Simulation summary

La₂Rh₃Al₅ (Ibam) / r²SCAN / calculated energy band gap 0.00 eV
Cd₁₅Be₈AuO₂₄ (P1), (131̄) surface / r²SCAN / E_surf 0.93 J/m2
HfTiAl (P63/mmc), (11-20) surface, slab: large / RPBE / RPBE adsorption energy of Cl -2.532 eV
CdAsP (I212121), interstitial Zn / the study of a defect (r2SCAN, against HSE06's band edges) / formation energy of the defect with the Fermi level at mid-gap, under growth conditions that favour it 1.37 eV / energy to form the interstitial from its elemental reservoir at a mid-gap Fermi level 0.76 eV
CuHg2GaS4 (Cm), (010) surface / r²SCAN / ionisation energy 5.13 eV
Ba8RuNb7O28 (P1) / r²SCAN / formation energy per atom -2.92 eV atom⁻¹
Th2In (I4/mcm), (211) surface / r2SCAN+rVV10 / E_surf 1.32 J/m2
KGdMo2O8 (Pbcn) / HSE / calculated smallest direct band-gap energy Eg,dir 5.06 eV